At the r²SCAN ΔSCF level, an O atom (neighbours Ga at 1.85 Å (which has 4 O), Ga at 1.87 Å (3 O), Zn at 2.03 Å (4 O); 2.32 Å from the defect) at an O vacancy holding one H (charge -1; as H on metal; the missing O was bonded to 1 In, 1 Ga and 2 Zn; nearest metals Zn at 1.9 Å, Zn at 2.1 Å, In at 2.7 Å, Ga at 2.7 Å and Zn at 3.1 Å) in amorphous-phase InGaZnO4 (remark: not checked against measurements; a learned potential made the glass; metals trap two of the electrons, and in HSE06 such forms are almost never as stable as charge +1; without the cell's charged background, about 0.2 eV higher per unit of positive charge) shows a ΔE_B(O 1s) with respect to the pristine-film O average of -0.21 eV.